Computed values

- hydroxylated α-cristobalite SiO2(101) (single silanols, 4.9 OH/nm²), C atom (in CH3Cl3Ta; bonded to 3 H and Ta) of the adsorbed product of the step O-TaCl4* + AlMe3 → O-TaMeCl3* + AlMe2Cl (earlier: TaCl5 binds at O-H and loses Cl as HCl), adsorbed at an areal density of 0.61/nm²: r2SCAN on r2SCAN+rVV10 geometries (remark: the product may have lower forms) Bader charge on C in the ground state -0.48 e, QTAIM charge of C in the presence of the core hole, including the hole's charge -1.26 e, core-hole-induced increase in the adsorbate's Bader electron count (overestimates CT) 0.16
- hydroxylated α-Al2O3(0001) termination with 15.3 μ-OH/nm², C atom (in C6H6N; bonded to N and 2 C) of the adsorbed product of the step OH* + aniline → NHPh* + H2O, adsorbed at an areal density of 0.73/nm²: r2SCAN on r2SCAN+rVV10 geometries (remark: the product may have lower forms) Bader charge on C in the ground state 0.44 e, QTAIM charge of C in the presence of the core hole, including the hole's charge -0.85 e, core-hole-induced increase in the adsorbate's Bader electron count (overestimates CT) 0.15
- pristine ruthenium (0001) substrate, C atom (in C2H6N; bonded to 3 H and N; one of 2 alike) of the adsorbed product of the step Hf(NMe2)4 → Hf(NMe2)3* + NMe2*, adsorbed at an areal density of 0.99/nm²: r2SCAN on r2SCAN+rVV10 geometries (remark: the product may have lower forms) Bader charge on C in the ground state 0.31 e, QTAIM charge of C in the presence of the core hole, including the hole's charge -0.78 e, core-hole-induced increase in the adsorbate's Bader electron count (overestimates CT) 0.62, full span of initial-state C 1s XPS shifts within the set of like atoms (highest − lowest) 0.28 eV
- adsorbate-free Si(100) with buckled Si-Si dimers in a p(2×2) arrangement, C atom (bonded to O and W, and to Si of the surface) of intact adsorbed W(CO)6, adsorbed at an areal density of 0.85/nm²: r2SCAN on r2SCAN+rVV10 geometries (remark: at best metastable, as a reacted form is lower) Bader charge on C in the ground state -0.13 e
- surface-hydroxylated m-HfO2(-111) (2.3 OH_t and 2.3 OH_br per nm²), C atom (in C7H9Ru; bonded to 2 H and 2 C) of the adsorbed product of the step O-H* + Ru(EtCp)2 → O-Ru(EtCp)* + EtCpH, adsorbed at an areal density of 0.76/nm²: r2SCAN on r2SCAN+rVV10 geometries (remark: the product may have lower forms) Bader charge on C in the ground state 0.05 e, QTAIM charge of C in the presence of the core hole, including the hole's charge -1.07 e, core-hole-induced increase in the adsorbate's Bader electron count (overestimates CT) 0.17
- pristine molybdenum (110) substrate, C atom (in C4H4S; bonded to H and 2 C, and to Mo of the surface; C-C 1.43 to 1.44 Å, C-surface Mo 2.25 Å) of reacted thiophene (rearranged), adsorbed at an areal density of 0.89/nm²: r2SCAN on r2SCAN+rVV10 geometries (remark: other products may be lower) Bader charge on C in the ground state -0.15 e, QTAIM charge of C in the presence of the core hole, including the hole's charge -1.25 e, core-hole-induced increase in the adsorbate's Bader electron count (overestimates CT) 0.83